According to PBEsol, Sb substituting for Se (next to 3 W) in TaWSe4 (P-6m2) (1 in 16) (remark: doubtful: it includes the strain energy of another functional's geometry) has a substitutional energy of 2.2 eV. According to PET-OMAD-S (machine-learned potential), the point defect P_C in In₂CTe (#160) (1-in-7 replacement) has a substitutional energy of -3.0 eV. According to PBEsol, substitutional vanadium on the Ta site in ordered Ta₀.₅Nb₀.₅C (#166) (1-in-7 replacement) has a substitutional energy of 0.6 eV. According to PBEsol, the point defect Te_As in In₂AlP₂As (#156) (1-in-4 replacement) (remark: doubtful) has a substitutional energy of 0.7 eV. According to PW91, the point defect I_Te (site 2 of 6) in a sheet of BiSb₃Te₆ (1-in-12 replacement) (remark: doubtful: it includes the strain energy of another functional's geometry) has a substitutional energy of 0.1 eV. At the WC level, the point defect Cl_N in Zr₃CN₂ (#139) (1-in-10 replacement) (remark: doubtful: it includes the strain energy of another functional's geometry) shows a substitutional energy of 3.6 eV. At the LDA level, the point defect Si_I in LiIO₃ (#143) (1-in-6 replacement) (remark: doubtful: it includes the strain energy of another functional's geometry) shows a substitutional energy of -4.3 eV. According to PET-OMat-S (machine-learned potential), the point defect Br_Te (next to 3 Ag and 1 As) in AgCuAs₂Te₂ (#31) (1-in-8 replacement) has a substitutional energy of -0.2 eV. According to PBEsol, the point defect O_N (site 2 of 4) in Sc₅AlN₆ (#10) (1-in-12 replacement) has a substitutional energy of -2.9 eV. At the PBEsol level, the point defect As_Sn in AuSn (#63) (-1.5% (112̄0) epitaxial strain, dopant fraction 1/16) shows a substitutional energy of 0.7 eV. According to PBEsol, B substituting for Si (site 1 of 3) in SnSi2Ge3 (P2) (1 in 8) (remark: doubtful) has a substitutional energy of 0.9 eV. According to PBEsol, Ag substituting for Zn in Mg3ZnO4 (Pm-3m) (1 in 4) has a substitutional energy of 3.5 eV. According to r2SCAN, the point defect Se_P in NbP (#109) (1-in-18 replacement) (remark: doubtful: it includes the strain energy of another functional's geometry) has a substitutional energy of 0.4 eV. At the PET-MAD-S 1.6 (machine-learned potential) level, the point defect In_Ag in AgAl₃ (#12) (1-in-9 replacement) shows a substitutional energy of 0.5 eV. At the PET-MAD-S 1.6 (machine-learned potential) level, Pb substituting for Sn in Th2Sn3Bi3 (R-3m) (1 in 12) shows a substitutional energy of 0.0 eV. According to SevenNet-l3i5 (machine-learned potential), the point defect In_Ge in WGeSi (#12) (1-in-12 replacement) has a substitutional energy of 1.5 eV.